crystal; system; functional; remark; result
clean TiN(100); "reaction [C4H10O3P]* + Mo(cht)(CO)3 → [C4H10O3P]Mo(cht)(CO)2* + CO (Mo(cht)(CO)3 = tricarbonyl(cycloheptatriene)molybdenum) at a full inhibitor layer of butylphosphonic acid (bound by BuPO3H2 → PC4H10O3* + ½ H2; 5.6 per nm²), less one molecule per cell,, 1.78 nm² cell"; r2SCAN+rVV10; a spectator ligand has slipped on or left its metal; "TS bond length of the reacting Mo–O pair 2.32 Å; TS bond length of the reacting Mo–C pair 3.78 Å"
Cu2O(100) with 5.6 bridging OH per nm² (a model of copper's native oxide); reaction O-H* + AlMe2(OiPr) → O-AlMe(OiPr)* + CH4 (AlMe2(OiPr) = isopropoxodimethylaluminium), 1.43 nm² cell; r2SCAN+rVV10; -; newly formed Al-O bond length in the product 1.72 Å
first transition state in the aqueous cleavage of the Si-C bond of SiF3-CH3 (a cluster model of a low-k organosilicate) by HF; "6 further explicit waters, etchant at 1 mol/L, associative path; at this point: Si-F forms and H transfer"; B3LYP-D4/C-PCM; -; "r(Si–C_leaving) 1.824 Å; unsigned wavenumber of the imaginary mode 59 cm^-1; Si-F distance (forming bond) 2.584 Å; angle between the forming bond and the leaving-group bond 83 °"
a-SiO2 (4.1 OH/nm²); "N atom (in a molecule with no bond to the surface; bonded to 2 C and Si; accepting an H bond from O; one of 2 alike) of intact adsorbed SiMe2(NMe2)2, coverage 0.69 per nm²"; HSE06 ΔSCF on r2SCAN+rVV10 geometries; "its lab check passed, but had no case like this; one small patch, and a learned potential made the glass; the surface is metastable, as it has a lower form"; N 1s core-level binding energy (CLBE, from the surface's pre-adsorption vacuum level, aligned to one measured peak) 404.72 eV
β-SiC; point defect Gd_Si, charge -1, no free-carrier scattering; r2SCAN + T-matrix and Boltzmann transport; "this method missed its lab check on dopants that give free carriers; the defect's scattering is probably a little low"; "lattice thermal conductivity (LTC) with 1 × 10^17 defects/cm^3 at T = 300 K 500 W/m·K; phonon thermal conductivity at 300 K and a defect density of 1 × 10¹⁸ cm⁻³ 473 W/m·K; κ_L at 300 K with 1 × 10¹⁹ defects/cm³ 367 W/m·K; κ_L at 300 K with 1 × 10²⁰ defects/cm³ 169 W/m·K"
atomic I adsorbed on Si-terminated TiSi(210) (axes b < c < a); -; detailed balance with unit sticking on r2SCAN+rVV10//rev-vdW-DF2; the same calculation in rev-vdW-DF2 missed its lab check on binding energies; "log10 of the desorption rate constant in s⁻¹ at 200 °C -14.4; log10 of the desorption rate constant in s⁻¹ at 300 °C -9.5; log10 of the desorption rate constant in s⁻¹ at 400 °C -6.0"
β-Si3N4(0001) with 6.0 NH2 and 6.0 NH per nm²; etch step (*N)2(*NH)SiF + MeOH(g) → (*N)2SiF(OCH3)···*NH2 (MeOH adding across the Si-N back bond (to *NH)), 1.50 nm² cell; r2SCAN+rVV10; not checked against measurements; "adsorption energy of the unreacted molecule (negative = exothermic) -0.50 eV; reaction energy ΔE_r from the isolated reactants to the product 0.58 eV"
gas-phase dissociative electron attachment e⁻ + Pt(MeCp)Me3 → Pt(MeCp)Me2⁻ + CH3; -; B2GP-PLYP-D3(BJ)//ωB97X-D3(BJ); not checked against measurements; minimum energy thermochemically required for the reaction at 0 K 0.67 eV